{"compound": "chalcopyrite AgGaSe2", "space_group": "I-42d", "system": "(110) surface, 8.4 Å film", "method": "PBE0@PBE", "ionization potential (IP) [eV]": 6.76}
{"compound": "SrBaH3NO6", "space_group": "P-6, hexagonal", "method": "PBE+D3", "remark": "doubtful", "hole effective mass mh* harmonically averaged over directions [m_e]": 3.930}
{"compound": "Sn2Ag3Li3", "space_group": "Pmm2, orthorhombic", "method": "WC", "density of states N(E) averaged over approximately EF ± 0.4 eV [states/eV per atom]": 0.298}
{"compound": "(100) ordered Ga0.2Al0.8As surface", "space_group": "I-4, tetragonal", "system": "film thickness 4.5 Å", "method": "HSE06", "remark": "doubtful: the step to a band edge, which was taken from another method's bands, may not hold here", "calculated Eg (direct) [eV]": 0.894}
{"compound": "ordered AlP0.5As0.5", "space_group": "Pmn21, orthorhombic", "method": "GGA-PBEsol", "remark": "doubtful", "hole effective mass mh* harmonically averaged over directions [m_e]": 0.446}
{"compound": "Fe14CoPd", "space_group": "Pm-3m", "method": "PET-OMat-S (machine-learned potential)", "bulk modulus K [GPa]": 152}
{"compound": "(110) SnHfS4 surface", "space_group": "Imma, orthorhombic", "system": "film thickness 10.3 Å", "method": "LDA", "ionization potential (IP) [eV]": 6.42}
{"compound": "GeBi2Te4", "system": "Ti-on-Bi substitution (Ti_Bi) (site 2 of 2) in a sheet, sublattice concentration 1/8", "method": "GGA-PBE", "remark": "doubtful: it includes the strain energy of another functional's geometry", "substitutional energy [eV]": -0.56}